Calculated properties

HSE06 run on rhombohedral tin antimonide (space group No. 160) finished: theoretical band gap = 0.0 eV [measured: SnSb (phase not stated): band gap = 0 eV (a metal, no gap)]
r2SCAN run on β-trilithium tantalate, at p = 2.5 GPa finished: electron effective mass = 1.59 m₀
HSE06 run on orthorhombic Ge₂Si₂TaTi (space group No. 22) finished: average DOS within approximately ±0.2 eV of the Fermi level = 0.242 states/eV per atom, modulus of rigidity (Hill average) = 122.3 GPa, aggregate Young's modulus Y (VRH) = 293.4 GPa, Poisson's ratio (Voigt–Reuss–Hill average) = 0.200, speed of sound (longitudinal, polycrystalline) = 6.395 km s⁻¹, transverse wave speed cT in a polycrystalline solid = 3.916 km s⁻¹
BLYP run on hexagonal CuK₂ (space group No. 191) finished: average DOS within approximately ±0.2 eV of the Fermi level = 0.395 states/eV per atom, avg. Fermi velocity vF = 6.346 10⁵ m/s
AM05 run on NbAlCo (space group P63/mmc), on the lattice of NbRuCo finished: net spin moment = 0.0 μ_B/atom
r2SCAN run on orthorhombic GeNi₃PdRu₂Si₂ (space group No. 38), ordering with Amm2 symmetry, 67% of pairs unlike finished: lattice parameter along the a axis = 3.714 Å, b = 10.37 Å, c-axis lattice parameter = 5.783 Å, D_calc = 9.148 g/cm3, average nearest-neighbour interatomic distance = 2.328 Å
PET-OMat-S (machine-learned potential) run on RuCo3Ni3 (space group R3m), +2.25% biaxial strain in the (0001) plane finished: mean atomic volume = 12 A^3/atom
PBEsol+DMFT run on cubic Lu₂Ni₂O₇ (space group No. 227) finished: largest local d moment surviving at long times in the paramagnet = 0.032 μB, largest instantaneous d-shell magnetic moment = 1.202 μB
rMS-RPBEl run on hexagonal C₂SeSnV₄ (space group No. 187) finished: formation energy from the elements = -0.5 eV/atom
HSE06 run on triclinic Ag₃Co₃NiRu (space group No. 1), ordering with P1 symmetry, 53% of pairs unlike (remark: doubtful: it includes the strain energy of another functional's geometry) finished: formation energy from the elements = 0.3 eV/atom
r2SCAN run on orthorhombic BPRu₂Y (space group No. 63) finished: average DOS within approximately ±0.2 eV of the Fermi level = 0.448 states/eV per atom, modulus of rigidity (Hill average) = 75.17 GPa, aggregate Young's modulus Y (VRH) = 199.5 GPa, Poisson's ratio (Voigt–Reuss–Hill average) = 0.327, speed of sound (longitudinal, polycrystalline) = 6.294 km s⁻¹, transverse wave speed cT in a polycrystalline solid = 3.192 km s⁻¹
rev-vdW-DF2 run on rhombohedral BiSiTe₃ (space group No. 148) finished: formation energy from the elements = -0.2 eV/atom
LDA run on Li2MoF6 (space group P312) finished: average DOS within approximately ±0.2 eV of the Fermi level = 0.857 states/eV per atom, degree of spin polarisation around EF = 100 %, largest on-site spin moment = 1.616 μB
MACE-MPA-0 (machine-learned potential) run on cubic FeRu₇ (space group No. 225) finished: wavenumber of the lowest-lying optical phonon at the Brillouin zone centre (negative if imaginary) = 71.92 cm⁻¹
vdW-DF-cx run on Sn5S4Se6 (space group P3m1) (remark: doubtful: it includes the strain energy of another functional's geometry) finished: formation energy from the elements = -0.4 eV/atom
PET-MAD-S 1.6 (machine-learned potential) run on GeSe2 (space group P41212) (remark: doubtful: it includes the strain energy of another functional's geometry) finished: formation energy from the elements = -0.2 eV/atom [measured: GeSe2 (phase not stated): formation enthalpy = -93.2 kJ/mol (298.15 K)]